DFT results

r2SCAN meta-GGA run on Nb₂O₆Sn (space group #146) finished: nearest neighbours (Nb–O) = 1.81 Å, nearest neighbours (Sn–O) = 2.18 Å
r2SCAN meta-GGA run on Mn₄ScV (space group #160) finished: electrons per atom (filled shells, Sc 3d) = 2.0, band centre from the Fermi level (filled shells, Sc 3d) = -1.92 eV, electrons per atom (filled shells, V 3d) = 3.9, band centre from the Fermi level (filled shells, V 3d) = -1.64 eV, electrons per atom (filled shells, Mn 3d) = 5.7, band centre from the Fermi level (filled shells, Mn 3d) = -2.98 eV
r2SCAN+rVV10 run on C₁₆H₁₃N₃S (space group #2) finished: field gradient Vzz (S) = -25.0 ×10²¹ V/m², field gradient's asymmetry (S) = 0.70, quadrupole coupling size (S) = 42.0 MHz, highest NQR line (S) = 22.7 MHz
r2SCAN meta-GGA run on Pt₂Sr₄Zn₃ (space group #12) (remark: metallic, and in good metals electrons carry most of the heat) finished: bulk over shear modulus = 1.98, longitudinal sound speed = 3.00 km/s, transverse sound speed = 1.65 km/s, mean sound speed = 1.84 km/s, Debye temperature = 182 K, minimum lattice thermal conductivity = 0.39 W/(m K)
r2SCAN meta-GGA run on Sc11Pd4Al9 (space group Cmmm) finished: permittivity at 633 nm (ε1) = -0.53, permittivity at 633 nm (ε2) = 24
HSE06 hybrid DFT run on AuO₃Y (space group #11) finished: calculated least direct gap = 2.75 eV, calculated band gap with spin-orbit coupling = 2.77 eV, calculated least direct gap with spin-orbit coupling = 2.86 eV
r2SCAN+U run on Rb3HgNi2F9 (space group P-3m1) finished: distance to the next valence band of its spin = 0.00 eV
HSE06 hybrid DFT run on F₈K₃Nb (space group #186) finished: calculated least direct gap = 4.90 eV, calculated band gap with spin-orbit coupling = 4.88 eV
r2SCAN meta-GGA run on Y6C2PSe3 (space group C2/m) finished: resistivity times mean free path along worst axis = 51.0 ×10⁻¹⁶ Ω m²
r2SCAN+rVV10 run on Na2BaU2S7 (space group I4/mmm) finished: electron density of states mass = 15 m_e, effective density of conduction states at 300 K = 1.5e+21 per cm³, distance to the next conduction band of its spin = 0.00 eV, hole density of states mass = 31 m_e, effective density of valence states at 300 K = 4.4e+21 per cm³, distance to the next valence band of its spin = 0.00 eV
r2SCAN shifted to the HSE06 gap run on cubic O₃PbZr (space group #221) finished: onset of direct absorption at 10 per μm = 4.09 eV, direct absorption at 589 nm = 0.00 per μm, efficiency of an ideal solar cell 0.5 μm thick by direct absorption = 1.3 %
r2SCAN+rVV10 run on GePuSe₄Tl₂ (space group #10) finished: energy above hull = 72 meV/atom, cohesive energy = 3.74 eV/atom, density = 7.78 g/cm³, formation energy with spin-orbit coupling = -0.798 eV/atom
r2SCAN meta-GGA run on ScAg2Sb (space group P4/mmm) finished: electrons per atom (filled shells, Sc 3d) = 2.0, band centre from the Fermi level (filled shells, Sc 3d) = -2.19 eV, electrons per atom (filled shells, Ag 4d) = 9.8, band centre from the Fermi level (filled shells, Ag 4d) = -4.96 eV, electrons per atom (filled shells, Sb 5s) = 1.7, band centre from the Fermi level (filled shells, Sb 5s) = -9.92 eV
r2SCAN meta-GGA run on CrGdO₆Pt (space group #163) finished: calculated band gap with spin-orbit coupling = 0.00 eV
r2SCAN+rVV10 run on Tl3Ce2YS6 (space group C2/m) finished: volume = 27.3 Å³/atom
r2SCAN+rVV10 shifted to the HSE06 gap run on Ba₂CeInS₅ (space group #36) finished: refractive index at 589 nm (along a) = 2.28, refractive index at 589 nm (along b) = 2.22, refractive index at 589 nm (along c) = 2.23
r2SCAN meta-GGA run on BaSrHgSn (space group F-43m) finished: nearest neighbours (Ba–Hg) = 3.58 Å, nearest neighbours (Ba–Sn) = 3.58 Å, nearest neighbours (Sr–Hg) = 3.58 Å
r2SCAN+rVV10 run on Cs₂PS₅ (space group #2) finished: electrons per atom (filled shells, Cs 5p) = 6.0, band centre from the valence band top (filled shells, Cs 5p) = -7.51 eV, electrons per atom (filled shells, P 3p) = 2.8, electrons per atom (filled shells, S 3p) = 4.6, band centre from the valence band top (filled shells, S 3p) = -2.34 eV
r2SCAN meta-GGA run on Al₄Ir₃Pt (space group #123) finished: formation energy = -1.02 eV/atom
r2SCAN meta-GGA run on Ce₃O₉Pu₂ (space group #119) finished: calculated band gap with spin-orbit coupling = 0.00 eV
r2SCAN meta-GGA run on Cu₆GaMn (space group #187) finished: calculated band gap = 0.00 eV
r2SCAN meta-GGA run on AgBa₂Si₃ (space group #69) finished: sunlight absorbed by an opaque piece = 59 %, daylight through a 10 nm film = 32 %, width of hyperbolic range = 0.00 eV, mean interband ε2 from 800 to 2500 nm = 14
r2SCAN meta-GGA run on Ta4Ru2N (space group Fd-3m) finished: nearest neighbours (Ta–N) = 2.21 Å, nearest neighbours (Ta–Ru) = 2.62 Å
r2SCAN+U run on CrCm₂SbO₇ (space group #74) finished: field gradient Vzz (Cr) = -3.52 ×10²¹ V/m², field gradient's asymmetry (Cr) = 0.61, quadrupole coupling size (Cr) = 12.8 MHz, highest NQR line (Cr) = 6.77 MHz, field gradient Vzz (Sb) = 11.9 ×10²¹ V/m², field gradient's asymmetry (Sb) = 0.24
r2SCAN+rVV10 run on AgBi₂SbTe₄ (space group #10) finished: formation energy = -0.09 eV/atom
r2SCAN+rVV10 run on C21H15FO2S (space group P21) finished: electrons per atom (filled shells, C 2p) = 2.8, band centre from the valence band top (filled shells, C 2p) = -4.98 eV, electrons per atom (filled shells, H 1s) = 0.7, band centre from the valence band top (filled shells, H 1s) = -5.98 eV, electrons per atom (filled shells, O 2p) = 4.5, band centre from the valence band top (filled shells, O 2p) = -4.13 eV
r2SCAN meta-GGA run on O₅Sb₅Sm₉ (space group #85) finished: absorption of a small sphere in water (400 to 700 nm) = 11 μm²/μm³, absorption of a small sphere in water (700 to 1350 nm) = 5.5 μm²/μm³
r2SCAN meta-GGA run on NbO₄Zr (space group #65) finished: hole mass (along c) = 0.62 m_e, hole mass (along b) = 4.0 m_e, hole mass (along a) = 7.2 m_e
r2SCAN meta-GGA run on Ba₂Ga₁₀Pd (space group #139) finished: interband ε2 (3 eV) = 18, interband ε2 (5 eV) = 5.8
r2SCAN meta-GGA run on AgSe₃Y₄ (space group #65) finished: plasma frequency = 3.10 eV, rms Fermi velocity = 3.71 ×10⁵ m/s, resistivity times mean free path = 21.2 ×10⁻¹⁶ Ω m², lowest plasma frequency = 2.91 eV, highest plasma frequency = 3.38 eV, resistivity times mean free path along best axis = 18.7 ×10⁻¹⁶ Ω m²
r2SCAN+rVV10 run on C₁₃H₉ClCu₂N₄ (space group #2) finished: nearest neighbours (C–H) = 1.08 Å, nearest neighbours (C–N) = 1.35 Å, nearest neighbours (N–N) = 1.35 Å, nearest neighbours (C–C) = 1.38 Å, nearest neighbours (Cu–N) = 1.89 Å, nearest neighbours (Cu–Cl) = 2.33 Å
r2SCAN meta-GGA run on Ge₂Ru₂Tm (space group #139) finished: interband ε2 (0.5 eV) = 27, interband ε2 (0.75 eV) = 36, interband ε2 (1 eV) = 20, interband ε2 (1.25 eV) = 14, interband ε2 (1.5 eV) = 11, interband ε2 (2 eV) = 16